Computed values

HSE06 hybrid DFT gives B4 La3 (Immm) a calculated bandgap of 0.0 eV.
DFT (PBEsol) gives Pd3CuGa2 (P4/mmm) (remark: without LO-TO splitting) a highest optical phonon frequency at Γ of 205 cm^-1.